Relaxed structures from a DFT study of Co substituting for Al at the coincidence interface of RuAl(110) with N-terminated TiN(111)

They can include metastable forms and reference structures, such as a clean host or a free molecule. Learned potentials proposed many of the starting structures, and made any amorphous part.

A periodic cell (Al77CoN84Ru78Ti63, net moment 2.9 μB), relaxed in r2SCAN with the first 68 atoms held:
303
Lattice="-2.9827 8.4365 0 -17.8964 -4.2182 0 0.0428 -0.6317 20.9972" pbc="T T T"
Ti -6.276 -0.769 17.341
Ti -1.321 0.802 17.264
Ti -15.205 1.019 17.34
Ti -4.257 1.421 17.283
Ti -18.213 1.636 17.342
Ti -11.225 5.445 17.327
Ti -3.301 6.458 17.33
Ti -16.229 -4.036 17.393
Ti -11.24 -2.417 17.398
Ti -17.233 -1.185 17.447
Ti -9.238 -0.168 17.371
Ti -12.188 0.432 17.402
Ti -7.21 2.055 17.411
Ti -16.2 3.789 17.416
Ti -5.223 4.242 17.444
Ti -8.235 4.855 17.353
Ti -6.272 7.06 17.384
Ti -14.247 -1.791 17.511
Ti -10.185 2.658 17.452
Ti -13.209 3.204 17.458
Ti -2.273 3.633 17.485
N -17.883 -4.485 18.329
N -19.894 1.172 18.316
N -3.921 3.05 18.325
N -17.866 3.3 18.32
N -6.909 3.782 18.322
N -18.877 -1.853 18.401
N -2.942 0.342 18.428
N -14.887 2.618 18.404
N -9.933 4.431 18.433
N -4.916 5.973 18.383
N -15.898 -2.361 18.492
N -10.828 -0.698 18.526
N -16.986 0.495 18.493
N -5.899 0.877 18.505
N -8.864 1.602 18.53
N -11.845 2.06 18.506
N -12.892 4.904 18.521
N -12.853 -2.908 18.565
N -7.933 -1.406 18.616
N -13.88 -0.031 18.613
N -7.905 6.545 18.618
Ru -12.301 -0.96 19.931
Ru -15.267 -0.964 19.99
Ru -9.402 -0.799 20.03
Ru -6.415 -0.804 19.986
Al -1.974 1.276 20.005
Ru -18.279 -0.886 20.083
Ru -3.489 -0.833 20.1
Al -13.861 1.266 20.127
Ru -9.4 3.31 20.069
Ru -12.399 3.364 20.076
Al -10.833 5.459 20.068
Al -16.813 -3.007 20.161
Al -10.811 -3.02 20.215
Al -19.839 1.221 20.199
Al -16.813 1.253 20.227
Al -10.934 1.277 20.153
Al -7.927 1.266 20.227
Al -4.974 1.277 20.187
Ru -18.278 3.332 20.22
Ru -3.528 3.348 20.229
Ru -15.349 3.351 20.187
Ru -6.46 3.392 20.171
Al -7.901 5.463 20.235
Al -4.966 5.511 20.235
Ru -3.383 7.598 20.181
Al -13.825 -3.034 20.267
Ru -18.411 -2.355 1.167
Ru -15.41 -2.358 1.219
Ru -12.382 -2.334 1.229
Al -16.874 -0.253 1.247
Al -13.908 -0.258 1.246
Ru -15.364 1.835 1.181
Ru -12.412 1.835 1.159
Ru -9.446 1.836 1.209
Ru -18.371 1.867 1.207
Ru -6.458 1.866 1.219
Ru -3.456 1.895 1.182
Al -13.864 3.973 1.246
Al -10.918 3.967 1.207
Ru -12.384 6.113 1.185
Ru -9.461 6.098 1.155
Ru -6.478 6.095 1.247
Ru -3.478 6.083 1.212
Al -10.928 -0.243 1.264
Al -7.912 -0.238 1.278
Al -4.965 -0.228 1.272
Al -2.027 -0.238 1.258
Al -19.9 3.971 1.307
Al -16.861 3.973 1.318
Al -7.977 3.974 1.277
Al -4.988 3.987 1.348
Al -1.933 3.986 1.268
Al -16.913 -2.354 3.327
Al -13.897 -2.356 3.343
Al -10.896 -2.355 3.338
Ru -15.399 -0.247 3.339
Ru -12.411 -0.246 3.345
Al -19.869 1.872 3.343
Al -16.881 1.868 3.328
Al -13.899 1.861 3.321
Al -10.931 1.861 3.329
Al -7.933 1.867 3.342
Al -4.946 1.876 3.34
Al -1.987 1.872 3.331
Ru -12.402 3.968 3.322
Ru -9.447 3.973 3.333
Al -10.915 6.084 3.328
Al -7.965 6.085 3.334
Al -4.961 6.084 3.349
Ru -18.377 -0.244 3.354
Ru -9.423 -0.245 3.36
Ru -6.444 -0.239 3.353
Ru -3.476 -0.234 3.355
Ru -18.378 3.98 3.369
Ru -15.374 3.973 3.353
Ru -6.466 3.976 3.378
Ru -3.456 3.977 3.374
Ru -3.487 8.2 3.355
Ru -15.397 -2.355 5.433
Ru -12.392 -2.356 5.447
Ru -9.421 -2.357 5.447
Ru -15.399 1.868 5.448
Ru -12.424 1.868 5.432
Ru -9.413 1.872 5.428
Ru -18.4 -2.35 5.451
Al -16.896 -0.243 5.472
Al -13.906 -0.248 5.459
Al -10.917 -0.24 5.458
Al -7.91 -0.238 5.471
Al -4.965 -0.239 5.471
Al -1.999 -0.236 5.458
Ru -18.376 1.87 5.463
Ru -6.432 1.875 5.472
Ru -3.479 1.872 5.482
Al -19.878 3.982 5.455
Al -16.863 3.979 5.475
Al -13.893 3.973 5.473
Al -10.934 3.971 5.465
Al -7.944 3.981 5.462
Al -4.947 3.986 5.475
Al -1.981 3.983 5.48
Ru -9.434 6.084 5.45
Ru -6.455 6.095 5.451
Ru -3.466 6.096 5.465
Al -10.871 -2.354 7.545
Al -16.919 -2.35 7.484
Al -13.879 -2.346 7.498
Al -13.949 1.859 7.533
Al -10.888 1.857 7.457
Al -7.898 1.87 7.529
Al -2.022 1.874 7.547
Al -10.913 6.074 7.53
Al -7.963 6.085 7.522
Al -4.942 6.078 7.544
Ru -9.395 -0.251 7.557
Ru -6.403 -0.253 7.648
Ru -3.469 -0.274 7.64
Ru -0.541 -0.255 7.597
Ru -18.412 -0.215 7.623
Ru -15.408 -0.241 7.592
Ru -12.402 -0.238 7.59
Al -19.868 1.883 7.553
Al -16.905 1.878 7.554
Al -4.959 1.88 7.59
Ru -12.425 3.949 7.622
Ru -18.374 3.984 7.579
Ru -15.371 3.982 7.634
Ru -9.417 3.98 7.589
Ru -6.432 4.014 7.601
Ru -3.467 4.005 7.647
Al -19.904 4.021 9.538
Ru -18.41 -2.39 9.596
Ru -12.458 -2.382 9.621
Ru -15.468 -2.338 9.577
Al -16.923 -0.265 9.571
Al -10.869 -0.295 9.561
Al -13.9 -0.227 9.597
Al -7.931 -0.246 9.567
Co -2.042 -0.204 9.629
Ru -9.371 1.821 9.628
Ru -12.313 1.862 9.568
Al -10.865 3.932 9.612
Al -7.902 3.95 9.583
Al -16.925 4.005 9.638
Ru -9.363 -2.391 9.7
Ru -3.433 1.842 9.72
Ru -15.458 1.879 9.712
Ru -6.422 1.905 9.72
Al -1.973 3.939 9.674
Al -4.909 3.952 9.656
Al -5.002 -0.241 9.754
Ru -18.461 1.955 9.803
Al -13.868 3.938 9.789
Ru -9.424 6.015 9.811
Ru -6.43 6.051 9.76
Ru -3.523 6.158 9.861
N -7.939 -1.339 11.179
N 0.016 -0.325 11.243
N -1.964 5.237 11.176
N -5.01 5.886 11.245
N -7.915 6.609 11.185
N -3.005 0.331 11.284
N -16.759 0.491 11.305
N -3.999 3.142 11.281
N -17.838 3.348 11.306
N -6.984 3.585 11.277
N -9.944 4.328 11.293
N -18.847 -1.626 11.383
N -10.931 -0.769 11.41
N -5.924 0.774 11.368
N -14.862 2.84 11.396
N -12.901 4.864 11.367
N -12.873 -2.966 11.47
N -15.866 -2.312 11.48
N -13.846 -0.184 11.48
N -8.933 1.419 11.478
N -11.923 2.156 11.472
Ti -10.621 0.963 12.349
Ti -13.571 1.574 12.312
Ti -2.629 2.008 12.34
Ti -19.488 2.772 12.29
Ti -4.619 7.647 12.319
Ti -14.525 -3.415 12.409
Ti -17.532 -2.802 12.37
Ti -9.572 -1.855 12.414
Ti -16.506 2.172 12.354
Ti -5.66 2.544 12.351
Ti -8.633 3.147 12.387
Ti -3.655 4.773 12.397
Ti -6.609 5.372 12.409
Ti -12.541 -1.253 12.468
Ti -15.524 -0.646 12.455
Ti -4.627 -0.236 12.481
Ti -18.533 -0.031 12.455
Ti -7.612 0.348 12.453
Ti -11.588 3.784 12.514
Ti -14.522 4.404 12.532
Ti -9.569 5.971 12.458
N -1.316 0.837 13.626
N -18.194 1.661 13.632
N -2.3 3.66 13.646
N -5.281 4.23 13.633
N -3.296 6.458 13.597
N -6.272 7.035 13.627
N -16.223 -4.014 13.669
N -11.219 -2.379 13.75
N -14.211 -1.806 13.746
N -17.2 -1.178 13.69
N -6.28 -0.796 13.688
N -9.253 -0.191 13.718
N -12.223 0.427 13.74
N -15.202 1.046 13.698
N -4.289 1.445 13.662
N -7.264 2.019 13.687
N -10.239 2.624 13.717
N -13.212 3.226 13.744
N -16.203 3.837 13.736
N -8.251 4.834 13.65
N -11.228 5.463 13.694
Ti -17.871 -4.547 14.808
Ti -2.97 0.259 14.838
Ti -15.884 -2.307 14.934
Ti -18.88 -1.709 14.864
Ti -7.905 -1.326 14.91
Ti -10.862 -0.723 14.93
Ti -13.876 -0.131 14.938
Ti -16.871 0.495 14.898
Ti -5.95 0.876 14.894
Ti -19.858 1.108 14.866
Ti -8.916 1.496 14.93
Ti -11.901 2.094 14.939
Ti -14.861 2.699 14.929
Ti -3.941 3.108 14.859
Ti -17.862 3.292 14.864
Ti -6.927 3.71 14.867
Ti -9.897 4.326 14.909
Ti -4.981 5.931 14.857
Ti -7.944 6.527 14.89
Ti -12.892 -2.905 14.98
Ti -12.875 4.942 14.955
N -1.643 -0.852 16.042
N -19.532 2.793 16.049
N -14.535 -3.434 16.127
N -17.538 -2.853 16.058
N -4.615 -0.259 16.104
N -18.54 -0.06 16.101
N -7.593 0.37 16.147
N -13.548 1.546 16.149
N -2.63 1.977 16.051
N -16.541 2.164 16.106
N -5.606 2.58 16.081
N -8.582 3.185 16.116
N -11.557 3.763 16.14
N -3.622 4.78 16.054
N -6.593 5.397 16.076
N -9.566 5.999 16.113
N -9.568 -1.83 16.156
N -12.556 -1.249 16.19
N -15.547 -0.676 16.167
N -10.565 0.976 16.16
N -14.529 4.361 16.158

A periodic cell (Al77CoN84Ru78Ti63, net moment 2.9 μB), relaxed in r2SCAN with the first 68 atoms held:
303
Lattice="-2.9827 8.4365 0 -17.8964 -4.2182 0 0.0428 -0.6317 20.9972" pbc="T T T"
Ti -6.276 -0.769 17.341
Ti -1.321 0.802 17.264
Ti -15.205 1.019 17.34
Ti -4.257 1.421 17.283
Ti -18.213 1.636 17.342
Ti -11.225 5.445 17.327
Ti -3.301 6.458 17.33
Ti -16.229 -4.036 17.393
Ti -11.24 -2.417 17.398
Ti -17.233 -1.185 17.447
Ti -9.238 -0.168 17.371
Ti -12.188 0.432 17.402
Ti -7.21 2.055 17.411
Ti -16.2 3.789 17.416
Ti -5.223 4.242 17.444
Ti -8.235 4.855 17.353
Ti -6.272 7.06 17.384
Ti -14.247 -1.791 17.511
Ti -10.185 2.658 17.452
Ti -13.209 3.204 17.458
Ti -2.273 3.633 17.485
N -17.883 -4.485 18.329
N -19.894 1.172 18.316
N -3.921 3.05 18.325
N -17.866 3.3 18.32
N -6.909 3.782 18.322
N -18.877 -1.853 18.401
N -2.942 0.342 18.428
N -14.887 2.618 18.404
N -9.933 4.431 18.433
N -4.916 5.973 18.383
N -15.898 -2.361 18.492
N -10.828 -0.698 18.526
N -16.986 0.495 18.493
N -5.899 0.877 18.505
N -8.864 1.602 18.53
N -11.845 2.06 18.506
N -12.892 4.904 18.521
N -12.853 -2.908 18.565
N -7.933 -1.406 18.616
N -13.88 -0.031 18.613
N -7.905 6.545 18.618
Ru -12.301 -0.96 19.931
Ru -15.267 -0.964 19.99
Ru -9.402 -0.799 20.03
Ru -6.415 -0.804 19.986
Al -1.974 1.276 20.005
Ru -18.279 -0.886 20.083
Ru -3.489 -0.833 20.1
Al -13.861 1.266 20.127
Ru -9.4 3.31 20.069
Ru -12.399 3.364 20.076
Al -10.833 5.459 20.068
Al -16.813 -3.007 20.161
Al -10.811 -3.02 20.215
Al -19.839 1.221 20.199
Al -16.813 1.253 20.227
Al -10.934 1.277 20.153
Al -7.927 1.266 20.227
Al -4.974 1.277 20.187
Ru -18.278 3.332 20.22
Ru -3.528 3.348 20.229
Ru -15.349 3.351 20.187
Ru -6.46 3.392 20.171
Al -7.901 5.463 20.235
Al -4.966 5.511 20.235
Ru -3.383 7.598 20.181
Al -13.825 -3.034 20.267
Ru -18.407 -2.363 1.171
Ru -15.409 -2.367 1.22
Ru -12.38 -2.341 1.228
Al -16.873 -0.26 1.25
Al -13.908 -0.266 1.246
Ru -15.363 1.828 1.182
Ru -12.41 1.828 1.157
Ru -9.444 1.83 1.208
Ru -18.369 1.859 1.209
Ru -6.455 1.86 1.22
Ru -3.452 1.889 1.183
Al -13.861 3.966 1.244
Al -10.916 3.961 1.206
Ru -12.382 6.107 1.184
Ru -9.458 6.092 1.155
Ru -6.474 6.089 1.249
Ru -3.475 6.076 1.215
Al -10.926 -0.25 1.262
Al -7.908 -0.244 1.276
Al -4.96 -0.235 1.274
Al -2.023 -0.245 1.262
Al -19.897 3.963 1.309
Al -16.862 3.965 1.319
Al -7.973 3.968 1.277
Al -4.983 3.981 1.35
Al -1.929 3.978 1.271
Al -16.906 -2.369 3.334
Al -13.895 -2.371 3.343
Al -10.892 -2.368 3.335
Ru -15.396 -0.265 3.343
Ru -12.407 -0.259 3.342
Al -13.896 1.846 3.318
Al -10.927 1.848 3.326
Al -16.878 1.852 3.334
Al -7.928 1.855 3.341
Al -4.935 1.862 3.342
Al -1.981 1.859 3.333
Ru -15.369 3.958 3.349
Ru -12.398 3.956 3.318
Ru -9.442 3.961 3.331
Al -10.91 6.072 3.326
Al -7.961 6.072 3.333
Ru -18.372 -0.258 3.361
Ru -9.418 -0.257 3.357
Ru -6.439 -0.251 3.353
Ru -3.467 -0.248 3.362
Al -19.862 1.858 3.351
Ru -18.375 3.963 3.372
Ru -6.457 3.962 3.38
Ru -3.448 3.965 3.378
Al -4.951 6.071 3.353
Ru -3.481 8.185 3.362
Ru -15.386 -2.387 5.445
Ru -12.385 -2.377 5.442
Ru -9.415 -2.374 5.443
Ru -15.388 1.841 5.449
Ru -12.418 1.849 5.428
Ru -9.409 1.854 5.423
Ru -9.429 6.068 5.447
Ru -6.447 6.071 5.445
Ru -18.395 -2.377 5.459
Al -16.888 -0.269 5.479
Al -13.897 -0.272 5.456
Al -10.913 -0.258 5.453
Al -7.905 -0.255 5.469
Al -4.956 -0.257 5.475
Al -1.985 -0.262 5.476
Ru -18.369 1.851 5.484
Ru -6.423 1.857 5.469
Ru -3.464 1.856 5.488
Al -19.87 3.956 5.467
Al -16.852 3.952 5.466
Al -13.886 3.953 5.467
Al -10.93 3.953 5.458
Al -7.94 3.962 5.459
Al -4.933 3.967 5.481
Al -1.967 3.959 5.494
Ru -3.451 6.072 5.476
Al -16.914 -2.393 7.476
Al -13.861 -2.378 7.498
Al -10.869 -2.376 7.541
Al -13.937 1.833 7.529
Al -10.888 1.838 7.454
Al -7.895 1.849 7.521
Al -10.909 6.054 7.528
Al -7.963 6.061 7.522
Al -4.944 6.056 7.543
Ru -18.393 -0.26 7.647
Ru -15.385 -0.286 7.597
Ru -12.394 -0.261 7.587
Ru -9.395 -0.27 7.551
Ru -6.406 -0.274 7.646
Ru -3.477 -0.294 7.615
Ru -0.476 -0.313 7.618
Al -19.835 1.825 7.597
Al -16.875 1.831 7.552
Al -1.994 1.835 7.565
Al -4.948 1.853 7.594
Ru -18.368 3.937 7.629
Ru -12.421 3.93 7.614
Ru -15.366 3.956 7.621
Ru -9.419 3.958 7.58
Ru -6.425 3.984 7.591
Ru -3.445 3.982 7.66
Ru -18.334 -2.474 9.621
Ru -15.463 -2.42 9.556
Ru -12.449 -2.399 9.625
Al -16.881 -0.344 9.564
Al -13.891 -0.26 9.603
Al -10.865 -0.314 9.562
Al -7.93 -0.271 9.558
Al -2.06 -0.244 9.605
Ru -12.312 1.844 9.568
Ru -9.368 1.798 9.621
Co -19.861 3.922 9.594
Al -10.861 3.911 9.611
Al -7.912 3.917 9.566
Al -4.896 3.903 9.64
Ru -9.366 -2.411 9.691
Al -4.994 -0.266 9.734
Ru -3.42 1.825 9.72
Ru -15.418 1.864 9.703
Ru -6.424 1.878 9.72
Al -1.933 3.9 9.72
Al -16.883 3.98 9.654
Al -13.856 3.925 9.782
Ru -9.424 5.996 9.81
Ru -6.446 5.977 9.767
Ru -18.302 1.865 9.87
Ru -3.572 6.141 9.882
N -7.94 -1.342 11.178
N -0.044 -0.264 11.222
N -16.807 0.526 11.249
N -1.966 5.261 11.177
N -7.915 6.614 11.18
N -18.862 -1.594 11.343
N -2.976 0.301 11.28
N -4 3.14 11.289
N -17.833 3.376 11.311
N -6.98 3.604 11.266
N -9.947 4.33 11.294
N -5.031 5.911 11.277
N -10.934 -0.764 11.416
N -5.917 0.775 11.371
N -14.871 2.849 11.396
N -12.903 4.866 11.369
N -12.882 -2.955 11.476
N -15.867 -2.277 11.471
N -13.862 -0.176 11.484
N -8.937 1.427 11.477
N -11.924 2.16 11.471
Ti -19.535 2.803 12.229
Ti -13.579 1.588 12.302
Ti -2.645 2.006 12.343
Ti -16.531 2.187 12.321
Ti -5.663 2.547 12.348
Ti -14.536 -3.392 12.411
Ti -17.553 -2.792 12.357
Ti -9.574 -1.851 12.41
Ti -7.611 0.351 12.441
Ti -10.623 0.968 12.35
Ti -8.634 3.152 12.384
Ti -3.671 4.777 12.393
Ti -6.608 5.376 12.431
Ti -4.611 7.629 12.397
Ti -12.549 -1.24 12.468
Ti -15.537 -0.632 12.46
Ti -4.624 -0.236 12.472
Ti -18.558 -0.031 12.473
Ti -11.588 3.789 12.514
Ti -14.528 4.413 12.528
Ti -9.571 5.974 12.457
N -1.318 0.86 13.637
N -18.202 1.677 13.619
N -2.306 3.665 13.642
N -5.282 4.234 13.637
N -3.29 6.463 13.593
N -6.281 7.041 13.646
N -16.234 -4.001 13.653
N -14.223 -1.79 13.741
N -17.211 -1.164 13.686
N -6.282 -0.794 13.687
N -9.253 -0.188 13.716
N -12.227 0.433 13.74
N -15.214 1.058 13.692
N -4.291 1.445 13.659
N -7.264 2.023 13.682
N -10.241 2.628 13.717
N -13.217 3.23 13.742
N -16.207 3.848 13.735
N -8.256 4.837 13.653
N -11.231 5.466 13.693
N -11.223 -2.373 13.75
Ti -17.867 -4.536 14.809
Ti -2.971 0.265 14.842
Ti -15.897 -2.287 14.927
Ti -18.881 -1.701 14.866
Ti -7.909 -1.324 14.909
Ti -10.864 -0.721 14.93
Ti -13.876 -0.127 14.94
Ti -16.869 0.503 14.9
Ti -5.95 0.881 14.89
Ti -19.869 1.129 14.85
Ti -8.916 1.499 14.927
Ti -11.905 2.096 14.939
Ti -14.871 2.701 14.924
Ti -3.94 3.118 14.855
Ti -17.868 3.299 14.856
Ti -6.932 3.712 14.87
Ti -9.899 4.329 14.908
Ti -4.985 5.934 14.869
Ti -7.945 6.532 14.892
Ti -12.899 -2.897 14.982
Ti -12.879 4.945 14.954
N -1.644 -0.849 16.046
N -19.533 2.799 16.048
N -14.54 -3.43 16.123
N -17.54 -2.846 16.06
N -4.617 -0.256 16.104
N -18.541 -0.053 16.096
N -7.592 0.372 16.146
N -13.55 1.551 16.148
N -2.633 1.981 16.053
N -16.547 2.17 16.103
N -5.606 2.581 16.081
N -8.583 3.185 16.116
N -11.56 3.764 16.14
N -3.623 4.782 16.056
N -6.595 5.398 16.081
N -9.568 6.001 16.112
N -9.569 -1.829 16.155
N -12.558 -1.246 16.19
N -15.552 -0.669 16.166
N -10.566 0.978 16.16
N -14.534 4.366 16.154

A periodic cell (Al77CoN84Ru78Ti63, net moment 3.9 μB), relaxed in r2SCAN with the first 68 atoms held:
303
Lattice="-2.9827 8.4365 0 -17.8964 -4.2182 0 0.0428 -0.6317 20.9972" pbc="T T T"
Ti -6.276 -0.769 17.341
Ti -1.321 0.802 17.264
Ti -15.205 1.019 17.34
Ti -4.257 1.421 17.283
Ti -18.213 1.636 17.342
Ti -11.225 5.445 17.327
Ti -3.301 6.458 17.33
Ti -16.229 -4.036 17.393
Ti -11.24 -2.417 17.398
Ti -17.233 -1.185 17.447
Ti -9.238 -0.168 17.371
Ti -12.188 0.432 17.402
Ti -7.21 2.055 17.411
Ti -16.2 3.789 17.416
Ti -5.223 4.242 17.444
Ti -8.235 4.855 17.353
Ti -6.272 7.06 17.384
Ti -14.247 -1.791 17.511
Ti -10.185 2.658 17.452
Ti -13.209 3.204 17.458
Ti -2.273 3.633 17.485
N -17.883 -4.485 18.329
N -19.894 1.172 18.316
N -3.921 3.05 18.325
N -17.866 3.3 18.32
N -6.909 3.782 18.322
N -18.877 -1.853 18.401
N -2.942 0.342 18.428
N -14.887 2.618 18.404
N -9.933 4.431 18.433
N -4.916 5.973 18.383
N -15.898 -2.361 18.492
N -10.828 -0.698 18.526
N -16.986 0.495 18.493
N -5.899 0.877 18.505
N -8.864 1.602 18.53
N -11.845 2.06 18.506
N -12.892 4.904 18.521
N -12.853 -2.908 18.565
N -7.933 -1.406 18.616
N -13.88 -0.031 18.613
N -7.905 6.545 18.618
Ru -12.301 -0.96 19.931
Ru -15.267 -0.964 19.99
Ru -9.402 -0.799 20.03
Ru -6.415 -0.804 19.986
Al -1.974 1.276 20.005
Ru -18.279 -0.886 20.083
Ru -3.489 -0.833 20.1
Al -13.861 1.266 20.127
Ru -9.4 3.31 20.069
Ru -12.399 3.364 20.076
Al -10.833 5.459 20.068
Al -16.813 -3.007 20.161
Al -10.811 -3.02 20.215
Al -19.839 1.221 20.199
Al -16.813 1.253 20.227
Al -10.934 1.277 20.153
Al -7.927 1.266 20.227
Al -4.974 1.277 20.187
Ru -18.278 3.332 20.22
Ru -3.528 3.348 20.229
Ru -15.349 3.351 20.187
Ru -6.46 3.392 20.171
Al -7.901 5.463 20.235
Al -4.966 5.511 20.235
Ru -3.383 7.598 20.181
Al -13.825 -3.034 20.267
Ru -18.411 -2.359 1.167
Ru -15.411 -2.361 1.219
Ru -12.383 -2.336 1.228
Al -16.875 -0.256 1.245
Al -13.908 -0.26 1.245
Ru -15.365 1.832 1.181
Ru -12.413 1.835 1.16
Ru -9.448 1.832 1.21
Ru -18.371 1.863 1.207
Ru -6.458 1.859 1.219
Ru -3.455 1.892 1.18
Al -13.865 3.971 1.245
Al -10.918 3.963 1.21
Ru -12.384 6.11 1.185
Ru -9.461 6.094 1.155
Ru -6.478 6.09 1.245
Ru -3.478 6.08 1.212
Al -10.931 -0.245 1.266
Al -7.913 -0.241 1.281
Al -4.964 -0.233 1.271
Al -2.027 -0.242 1.26
Al -19.9 3.968 1.307
Al -16.863 3.97 1.319
Al -7.978 3.967 1.278
Al -4.988 3.982 1.347
Al -1.933 3.983 1.266
Al -16.914 -2.36 3.327
Al -13.898 -2.361 3.341
Al -10.897 -2.36 3.335
Ru -15.403 -0.252 3.339
Ru -12.415 -0.25 3.345
Al -19.871 1.867 3.341
Al -16.881 1.863 3.327
Al -13.899 1.857 3.319
Al -10.93 1.855 3.328
Al -7.94 1.858 3.341
Al -4.944 1.866 3.336
Al -1.988 1.865 3.329
Ru -12.407 3.969 3.322
Ru -9.446 3.971 3.338
Al -10.917 6.078 3.328
Al -7.966 6.075 3.33
Al -4.963 6.077 3.344
Ru -9.427 -0.257 3.363
Ru -6.441 -0.252 3.354
Ru -18.378 -0.249 3.353
Ru -3.476 -0.242 3.356
Ru -18.38 3.974 3.37
Ru -15.375 3.967 3.352
Ru -6.464 3.963 3.379
Ru -3.454 3.97 3.37
Ru -3.489 8.194 3.357
Ru -18.403 -2.357 5.449
Ru -15.396 -2.365 5.431
Ru -12.385 -2.367 5.439
Ru -15.398 1.859 5.448
Ru -12.43 1.857 5.434
Ru -9.418 1.86 5.434
Ru -6.466 6.079 5.439
Ru -9.397 -2.364 5.478
Al -16.896 -0.253 5.473
Al -13.909 -0.261 5.458
Al -4.966 -0.252 5.473
Al -10.922 -0.249 5.451
Al -7.91 -0.235 5.456
Al -2.005 -0.249 5.466
Ru -18.377 1.863 5.46
Ru -6.427 1.862 5.466
Ru -3.479 1.867 5.479
Al -10.939 3.944 5.451
Al -19.881 3.972 5.461
Al -16.861 3.971 5.474
Al -13.891 3.965 5.472
Al -7.946 3.967 5.457
Al -4.948 3.978 5.475
Al -1.982 3.974 5.481
Ru -9.461 6.069 5.476
Ru -3.471 6.081 5.454
Al -16.915 -2.36 7.483
Al -13.874 -2.358 7.492
Al -10.892 -2.367 7.546
Ru -9.395 -0.281 7.544
Al -13.951 1.844 7.535
Al -10.901 1.849 7.458
Al -7.897 1.854 7.514
Al -7.959 6.067 7.528
Al -4.957 6.075 7.532
Ru -15.406 -0.253 7.593
Ru -6.437 -0.292 7.643
Ru -3.505 -0.277 7.616
Ru -0.521 -0.271 7.572
Ru -18.415 -0.222 7.62
Ru -12.4 -0.247 7.584
Al -19.871 1.873 7.552
Al -16.904 1.865 7.554
Al -4.96 1.865 7.589
Al -2.017 1.86 7.554
Ru -18.365 3.971 7.581
Ru -15.361 3.963 7.631
Ru -12.407 3.964 7.623
Ru -9.436 3.981 7.574
Ru -6.438 3.991 7.59
Ru -3.471 3.998 7.643
Co -10.921 6.057 7.552
Al -19.909 4.014 9.528
Ru -18.386 -2.376 9.611
Ru -15.455 -2.35 9.579
Ru -12.46 -2.391 9.623
Al -16.924 -0.276 9.569
Al -10.876 -0.303 9.559
Al -7.941 -0.276 9.57
Al -13.898 -0.239 9.595
Al -2.05 -0.218 9.582
Ru -9.366 1.8 9.599
Ru -12.322 1.858 9.563
Al -10.857 3.911 9.623
Al -7.912 3.925 9.565
Al -4.907 3.921 9.642
Al -16.921 3.991 9.633
Ru -9.379 -2.419 9.685
Al -5.004 -0.258 9.727
Ru -3.441 1.836 9.72
Ru -15.464 1.865 9.717
Ru -6.435 1.877 9.711
Al -1.977 3.931 9.673
Ru -18.47 1.945 9.807
Al -13.877 3.921 9.793
Ru -9.423 6.003 9.793
Ru -6.437 5.997 9.768
Ru -3.542 6.157 9.863
N -7.934 -1.332 11.197
N -0.009 -0.316 11.227
N -1.965 5.239 11.181
N -7.921 6.608 11.178
N -2.954 0.299 11.274
N -16.754 0.495 11.298
N -3.999 3.144 11.29
N -17.842 3.349 11.303
N -6.978 3.602 11.263
N -9.943 4.337 11.293
N -5.014 5.906 11.27
N -18.854 -1.626 11.388
N -10.928 -0.767 11.409
N -5.912 0.777 11.363
N -14.862 2.843 11.393
N -12.903 4.876 11.361
N -12.874 -2.964 11.473
N -15.875 -2.311 11.476
N -13.844 -0.181 11.479
N -8.938 1.429 11.468
N -11.922 2.166 11.469
Ti -10.62 0.969 12.343
Ti -13.57 1.576 12.31
Ti -2.635 2.002 12.338
Ti -5.659 2.548 12.344
Ti -19.493 2.781 12.287
Ti -14.529 -3.411 12.403
Ti -17.54 -2.799 12.382
Ti -9.572 -1.849 12.413
Ti -7.612 0.351 12.44
Ti -16.507 2.175 12.35
Ti -8.634 3.152 12.38
Ti -3.653 4.774 12.395
Ti -6.602 5.371 12.428
Ti -4.604 7.624 12.399
Ti -12.542 -1.25 12.468
Ti -15.526 -0.646 12.454
Ti -4.621 -0.238 12.469
Ti -18.535 -0.03 12.454
Ti -11.586 3.791 12.516
Ti -14.525 4.405 12.533
Ti -9.565 5.982 12.45
N -1.315 0.846 13.639
N -18.193 1.665 13.629
N -2.296 3.66 13.646
N -5.279 4.23 13.636
N -8.253 4.836 13.65
N -3.289 6.456 13.606
N -6.277 7.036 13.64
N -16.224 -4.013 13.668
N -11.218 -2.376 13.75
N -14.211 -1.804 13.744
N -17.198 -1.174 13.69
N -6.278 -0.792 13.686
N -9.251 -0.184 13.716
N -12.222 0.431 13.737
N -15.202 1.048 13.696
N -4.287 1.443 13.655
N -7.263 2.024 13.68
N -10.239 2.629 13.714
N -13.212 3.23 13.743
N -16.204 3.839 13.735
N -11.229 5.468 13.694
Ti -17.867 -4.543 14.817
Ti -2.969 0.263 14.841
Ti -15.882 -2.303 14.932
Ti -18.88 -1.71 14.867
Ti -7.905 -1.323 14.909
Ti -10.862 -0.721 14.929
Ti -13.875 -0.129 14.937
Ti -16.87 0.496 14.897
Ti -5.949 0.88 14.888
Ti -19.866 1.12 14.858
Ti -8.915 1.501 14.926
Ti -11.902 2.097 14.937
Ti -14.86 2.7 14.928
Ti -3.944 3.111 14.857
Ti -17.859 3.295 14.863
Ti -6.929 3.711 14.869
Ti -9.895 4.331 14.908
Ti -4.982 5.93 14.866
Ti -7.938 6.531 14.888
Ti -12.892 -2.903 14.979
Ti -12.877 4.945 14.956
N -1.643 -0.851 16.047
N -14.535 -3.433 16.127
N -17.537 -2.849 16.061
N -4.617 -0.257 16.103
N -18.538 -0.058 16.099
N -7.591 0.372 16.145
N -13.547 1.547 16.148
N -2.632 1.98 16.052
N -16.542 2.165 16.105
N -5.606 2.581 16.081
N -19.53 2.794 16.051
N -8.582 3.186 16.115
N -11.557 3.765 16.139
N -3.621 4.779 16.057
N -6.594 5.397 16.08
N -9.566 6.002 16.111
N -9.567 -1.828 16.155
N -12.556 -1.248 16.189
N -15.547 -0.674 16.166
N -10.565 0.978 16.159
N -14.53 4.362 16.157
